First-principles data

crystal, symmetry, system, method, remark, result
SrMg6Ag2, P4/mmm, "Y substituting for Sr, 1 in 4", LDA, -, density of states N(E) averaged over approximately EF ± 0.4 eV 0.444 states/eV per atom
Mg2STe, R3m, -, HSE06, -, volume 27.8 A^3/atom
Ga3Al2N2P3, #8, -, PET-OMAD-S (machine-learned potential), without LO-TO splitting, maximum zone-center phonon frequency (no LO-TO splitting) 641 cm-1
YTiNbIr2, #119, -, PBEsol, -, density of states N(E) averaged over approximately EF ± 0.2 eV 0.670 states/eV per atom; G_VRH 50.54 GPa; VRH-averaged elastic modulus E 137.9 GPa; single-crystal elastic constant C11 239.6 GPa; single-crystal elastic constant C12 124.9 GPa; single-crystal elastic constant C13 138.9 GPa
RuFe2Al3, P4/mmm, -, PBEsol+SOC, -, density of states N(E) averaged over approximately EF ± 0.4 eV 0.884 states/eV per atom; largest local spin magnetic moment μ_spin 1.507 μB; largest orbital moment magnitude on any atom 0.040 μB
Pd2Te3, R-3m, "(11-20) surface, 8.1 Å film", optPBE-vdW, doubtful: it includes the strain energy of another functional's geometry, E_surf 0.70 J/m2
MgCd3SSe3, #6, -, PET-OMAD-S (machine-learned potential), -, bulk modulus K 51 GPa
Pb2CdSTe2, P-3m1, -, r2SCAN+rVV10, -, hole effective mass mh* harmonically averaged over directions 0.513 m0
Ti3Pd4In2, #164, -, PBEsol, -, density of states N(E) averaged over approximately EF ± 0.2 eV 0.821 states/eV per atom; near-EF spin polarization 7.18 %; largest local spin magnetic moment μ_spin 0.250 μB
Ca2RuGa, #160, -, HSE03, -, volume 28.6 A^3/atom
Ag2Cu7, P-31m, "(11-20) surface, 6.8 Å film", r2SCAN+D3(BJ)-ATM, -, workfunction 4.47 eV
HNiOCl, #160, -, HISS, -, magnetic moment 0.50 Bohr magnetons per atom
Zr2Co2Sn, Cmmm, "(100) surface, 3.9 Å film", LDA, -, density of states N(E) averaged over approximately EF ± 0.2 eV 0.967 states/eV per atom
AlB2-type TaB2, #191, -, PBEsol+SOC, -, density of states N(E) averaged over approximately EF ± 0.4 eV 0.332 states/eV per atom
Sc4TeSe3Cl4, #42, -, r2SCAN+D3(BJ), doubtful, hole effective mass mh* harmonically averaged over directions 0.506 m0
cubic Y2O3, Ia-3, "Nb substituting for Y (site 1 of 2), 1 in 16", PBEsol, -, substitutional energy 4.66 eV